Calculated properties

Task: estimate the HSE06 result for an indium-on-phosphorus antisite (In_P) in zinc-blende indium(III) phosphide (charge 0, spin 1, about C3v symmetry, nucleus: P with 4 In at 2.53 to 2.56 Å, 4.34 Å from the atom with the most spin, mean of 3 alike) (remark: the isotropic part lacks core polarization).
Answer: principal ³¹P hyperfine value (smallest in size) 5.29 MHz, principal ³¹P hyperfine value (middle in size) 6.46 MHz and principal ³¹P hyperfine value (largest in size) 22.3 MHz

Task: estimate the LC-ωPBE-D3(BJ)/SMD//B3LYP-D4 result for the aqueous cleavage of the Ge-Ge bond of Ge(GeH3)2(OH)-GeH3 (a cluster model of germanium) by F⁻ with NH4⁺ (3 further explicit waters, etchant at 1 mol/L, its parts already together, direct path with no adduct) (remark: this method missed its lab check; ωB97M-V's barriers for Ge and SiGe are far above those from measured etch rates).
Answer: Gibbs energy barrier at 25 °C (largest rise from the reactants or any minimum reached first) 142.2 kJ/mol and log10 of the Eyring rate per bond in s⁻¹ (25 °C, 1 mol/L of preassociated etchant) -12.1

Q: What does HISS give for a regular Ge-Ge bond near the interface of nitrided GeO2 on Ge(001) (1.1 Å into the Ge from interface 2) (remark: one site in one model; one charge is only metastable; the same calculation in HSE06 missed its lab check)?
A: The transition level above valence band of Ge (+2/0) is -0.53 eV.

Q: What does HSE06 ΔSCF on r2SCAN+rVV10 geometries give for a C atom (in C3H7O; bonded to 3 H and C; one of 2 alike) of reacted AlMe2(OiPr) (split into Al (on N), 2 × CH3 (on Si) and C3H7O (on Si)) on bare β-Si3N4(0001) (coverage 0.67 per nm²) (remark: not checked against measurements; the surface is metastable, as it has a lower form; other products may be lower)?
A: The core-level C 1s binding-energy shift (relative to C bonded to 3 H and C in gaseous AlMe2(OiPr)) is -0.47 eV.

Task: estimate the r2SCAN ΔSCF on r2SCAN+rVV10 geometries result for a C atom (bonded to 3 H and C; C-C 1.53 Å; one of 3 alike) of intact adsorbed Hf(NEtMe)4 on Mo(110) slab with a p(2×1) array of O adatoms in threefold-coordinated hollows (½ monolayer) (coverage 0.55 per nm²) (remark: its lab check passed, but had no case like this; at best metastable, as a reacted form is lower).
Answer: core-level C 1s binding energy (from the Fermi level, calibrated to one measured line) 284.58 eV

Q: What does r²SCAN give for the indium–gold complex (In_Si–Au_Si) in silicon-I (in its lowest form at each charge)?
A: The relaxation volume (charge -1, Fermi level at the valence band top) is 13.9 Å³, the relaxation volume (charge -1, Fermi level at the conduction band bottom) is 16.7 Å³, the slope of the formation energy with tensile biaxial strain in the (001) plane (charge -1, Fermi level at the valence band top, minimum over orientations) is -145 meV/%, the slope of the formation energy with tensile biaxial strain in the (001) plane (charge -1, Fermi level at the valence band top, maximum over orientations) is -86 meV/%, the slope of the formation energy with tensile strain under uniaxial stress along [110] (charge -1, Fermi level at the valence band top, minimum over orientations) is -149 meV/% and the slope of the formation energy with tensile strain under uniaxial stress along [110] (charge -1, Fermi level at the valence band top, maximum over orientations) is 12 meV/%.

Task: estimate the r²SCAN result for a substitutional scandium impurity at the yttrium site (Sc_Y) in cubic yttrium(III) oxide (Ia-3) (in its lowest form at each charge) (remark: not checked against measurements).
Answer: relaxation volume (charge 0) -8.0 Å³, slope of the formation energy with tensile biaxial strain in the (001) plane (charge 0) 74 meV/%, slope of the formation energy with tensile strain under uniaxial stress along [110] (charge 0, minimum over orientations) 21 meV/% and slope of the formation energy with tensile strain under uniaxial stress along [110] (charge 0, maximum over orientations) 38 meV/%

Q: What does harmonic transition-state theory on rev-vdW-DF2 give for the reaction Ru(hfac)2(CO)2* → Ru(CF3C(O)CC(CF3)O)(hfac)(CO)2* + H* on Ru(0001) precovered with 23.9 B per nm² (1.59 nm² cell, hfac: hexafluoroacetylacetonate) (remark: this method missed its lab check on clean surfaces' barriers; the barrier may be too high, as the path starts above the reactants' lowest state; the search may have missed a lower arrangement of the layer; may be too fast, as any rise to the separated fragments isn't counted)?
A: The log10 of the forward rate constant in s⁻¹ (200 °C) is 0.2, the log10 of the forward rate constant in s⁻¹ (300 °C) is 2.5, the log10 of the forward rate constant in s⁻¹ (400 °C) is 4.1 and the log10 of the reaction probability per collision from the gas (300 °C) is -7.5.

Task: estimate the r2SCAN+rVV10 result for a vacuum-separated Hf0.5Zr0.5O2 (101) slab containing 6 cation planes and constructed from the tetragonal structure (space group P42/nmc) (indexed on a 3.6 × 3.6 × 5.2 Å cell, Hf and Zr in alternate planes, bare, doped with 2 Dy for Hf and 1 O vacancy per 45 Å² cell, dopants in the second cation layer) (remark: not checked against measurements).
Answer: solution energy (taking up bixbyite Dy2O3 and giving off monoclinic HfO2) -0.723 eV per Dy and change on doping in the vacuum-level step (face near the dopants minus far face) -1.09 eV

Q: What does harmonic transition-state theory on rev-vdW-DF2 give for the elementary step Al(CH3)ClI* → Al(CH3)Cl* + I* on the Al/Cu-terminated θ-CuAl2(101) surface (remark: this method missed its lab check on barriers)?
A: The log10 of the forward rate constant in s⁻¹ (200 °C) is 11.2, the log10 of the forward rate constant in s⁻¹ (300 °C) is 11.4, the log10 of the forward rate constant in s⁻¹ (400 °C) is 11.6, the log10 of the backward rate constant in s⁻¹ (300 °C, per site at unit coverages) is 10.2 and the log10 of the reaction probability per collision from the gas (300 °C) is 0.0.

Q: What does r2SCAN on HSE06 geometries give for the scandium–lutetium complex (Sc_Hf–Lu_Hf) in monoclinic hafnium dioxide (P2_1/c) (charge -1, spin 1/2, about C1 symmetry, nucleus: Lu with 7 O at 2.14 to 2.33 Å, part of the defect, 2.24 Å from the atom with the most spin) (remark: this charge is never the stable one; the isotropic part lacks core polarization)?
A: The isotropic ¹⁷⁵Lu hyperfine coupling a is -25.4 MHz and the axial ¹⁷⁵Lu hyperfine coupling b (A∥ = a + 2b) is 2.10 MHz.

Q: What does DD-r2SCAN give for a substitutional aluminum impurity at the carbon site (Al_C) in 4H-silicon carbide (on the quasi-cubic site of C, net spin 2 μB at charge +3 and 1 μB at charge +2) (remark: the spin is unsure; the same atoms are lower as another defect; such values missed their lab check)?
A: The emission width at 0 K (electron capture at charge +3) is 0.40 eV.

Task: estimate the RPBE//rev-vdW-DF2 result for the surface reaction SiHCl3_ad → SiHCl2_ad + Cl_ad on Si-terminated TaSi2(10-12) in the presence of 15.7 coadsorbed F per nm² (1.53 nm² cell) (remark: the surface itself rearranges; the layer rearranges into a lower form than its reference; the layer has a lower arrangement that the search missed; counts from the reactant's rearranged layer; the top may be too high, as its layer is in a higher form than the reactant's; the search may have missed a lower arrangement of the layer; may include a further rebuilding of the surface; further bonds break past the saddle; the reactant is unbound in this method, so this means little).
Answer: activation barrier from the adsorbed reactant 3.52 eV

Q: What does HSE06 give for O_i near the a-HfO2/a-Al2O3 interface (5.5 Å into the amorphous Al2O3 from interface 1, bonded to 1 Al + 1 O at charge +1, bonded to 3 Al at charge -2) (remark: one site in one model; a metastable level; this method missed its lab check)?
A: The transition level above valence band of amorphous HfO2 (0/-1) is 1.77 eV, the transition level below conduction band of amorphous HfO2 (0/-1) is 3.78 eV, the transition level above valence band of amorphous Al2O3 (0/-1) is 1.71 eV and the transition level below conduction band of amorphous Al2O3 (0/-1) is 3.72 eV.

Task: estimate the HSE06 result for a substitutional niobium impurity at the zirconium site (Nb_Zr) in zircon-type ZrSiO4.
Answer: distance from the Nb atom to its nearest neighbour, O (charge +1) 2.05 Å, displacement of the Nb atom from the lattice site (charge +1) 0.00 Å, distance from the Nb atom to its nearest neighbour, O (charge 0) 2.14 Å and displacement of the Nb atom from the lattice site (charge 0) 0.00 Å

Task: estimate the r²SCAN result for an In atom (bonded to 6 O; 3.63 Å from the defect) at interstitial H (charge -1; as H on metal; nearest metals In at 1.7 Å, In at 2.1 Å, In at 2.9 Å, Ga at 3.0 Å and In at 3.6 Å) in non-crystalline In-Ga oxide of metal composition In:Ga = 3:1 (remark: such values missed their lab check, which had only other elements; a learned potential made the glass; usually not the lowest form at this charge; includes a lasting rearrangement of the glass).
Answer: quadrupole coupling C_Q of ¹¹⁵In 159 MHz and field-gradient asymmetry η 0.60

Task: estimate the LAK on r2SCAN geometries result for a Ga atom (bonded to 4 O; 2.84 Å from the defect) at an O vacancy holding two H (charge 0; as two H on metals; the missing O was bonded to 1 In, 1 Ga and 1 Zn; nearest metals Ga at 1.8 Å, Zn at 1.9 Å, In at 2.2 Å, Ga at 3.2 Å and Ga at 3.5 Å) in amorphous In-Ga-Zn-O (In:Ga:Zn = 3:2:1) (remark: such values missed their lab check; a learned potential made the glass).
Answer: quadrupole coupling C_Q of ⁷¹Ga 20.4 MHz

Q: What does r2SCAN-D4/SMD//B3LYP-D4 give for H3O⁺-assisted Ga–P bond oxidation by H2O2 in aqueous solution for the Ga(OH)2(H2O)-PH2 cluster model of GaP (3 further explicit waters, etchant at 1 mol/L, its parts already together, multistep oxidation) (remark: this method missed its lab check; the metal has fewer neighbors than in many solids, so may react far more easily than its film; the metal may hold too few waters; ωB97M-V's barriers on metals are below measured ones)?
A: The Gibbs energy barrier at 25 °C (largest rise from the reactants or any minimum reached first) is 45.4 kJ/mol and the log10 of the Eyring rate per bond in s⁻¹ (25 °C, 1 mol/L of preassociated etchant) is 4.8.

Q: What does r2SCAN on HSE06 geometries give for the vacancy–oxygen complex (V_N–O_N) in cubic boron nitride (BN) (F-43m) (charge +1, spin 1/2, about Cs symmetry, nucleus: N with 4 B at 1.54 to 1.56 Å, 2.54 Å from the atom with the most spin, mean of 2 alike) (remark: this charge is never the stable one; the sign means little, as η is near 1)?
A: The quadrupole coupling eQVzz/h of ¹⁴N is -0.24 MHz.

Task: estimate the r2SCAN ΔSCF result for the O atom (of those within 4 Å) whose 1s level changes most at an O vacancy (charge +2) in reduced-density amorphous InGaZnO4 (ρ = 5.24 g cm⁻³) (remark: not checked against measurements; a learned potential made the glass; without the cell's charged background, about 0.2 eV higher per unit of positive charge; some sites aren't minima in HSE06; most sites include a lasting rearrangement of the glass).
Answer: core-level O 1s binding-energy shift (relative to its element's mean in the defect-free film, mean over the 4 sites where it's bonded to 2 In and 1 Zn) -0.20 eV

Task: estimate the rev-vdW-DF2//r2SCAN+rVV10 result for the reaction Hf(OCH3)* + F* + Si(CH3)3(OCH3)(g) → Hf(OCH3)2* + SiF(CH3)3(g) at a top Hf atom (originally bonded to 6 F) on HfF4(-111) facet (1.78 nm² cell) (remark: not checked against measurements; a state may be metastable).
Answer: reaction energy of the ligand's uptake -0.28 eV

Q: What does G0W0@ωB97X-D3(BJ)//ωB97X-D3(BJ) give for gaseous Rh(O)H (name: hydridooxorhodium) (remark: not checked against measurements)?
A: The binding energy of occupied level 1 (counted from the highest, with levels of like energy grouped) is 9.0 eV, the binding energy of occupied level 2 (counted from the highest, with levels of like energy grouped) is 9.5 eV, the binding energy of occupied level 3 (counted from the highest, with levels of like energy grouped) is 10.0 eV, the binding energy of occupied level 4 (counted from the highest, with levels of like energy grouped) is 10.8 eV, the binding energy of occupied level 5 (counted from the highest, with levels of like energy grouped) is 12.2 eV and the binding energy of occupied level 6 (counted from the highest, with levels of like energy grouped) is 12.3 eV.

Q: What does HSE06 ΔSCF on r2SCAN+rVV10 geometries give for an O atom (in C9H17N2O3Ti; bonded to 2 O) of the adsorbed product of the step O-Ti(C5H5)(NMe2)2* + O3 → O-Ti(NMe2)2(C5H5O3)* (earlier: TiCp(NMe2)3 binds at O-H and loses NMe2 as HNMe2) on (101) face of alpha-cristobalite SiO2 carrying 4.9 hydroxyls per square nanometre as single silanols (coverage 0.61 per nm²) (remark: not checked against measurements; the product may have lower forms; less sure, as electrons probably drifted into a level that the hole pulls down)?
A: The core-level O 1s binding-energy shift (relative to O bonded to 2 O in gaseous O3) is -6.94 eV.

Q: What does r2SCAN+rVV10 give for the short-circuited TiN(111)/Pca2_1-ZrO2(001)/TiN(111) heterostructure with each electrode terminated by its Ti plane (8 cation planes thick, rock-salt TiN strained to fit the film, abrupt single-domain model, polarization counted from cubic fluorite, with 1 O removed for each outermost cation at its top interface, polarized away from the top interface, planes counted from the interface that the polarization points away from) (remark: not checked against measurements)?
A: The density of states at the Fermi level in cation plane 1 is 0.36 per eV per cation, the density of states at the Fermi level in cation plane 2 is 0.025 per eV per cation, the density of states at the Fermi level in cation plane 3 is 0.0027 per eV per cation, the density of states at the Fermi level in cation plane 4 is 0.00049 per eV per cation, the density of states at the Fermi level in cation plane 5 is 0.0017 per eV per cation and the density of states at the Fermi level in cation plane 6 is 0.022 per eV per cation.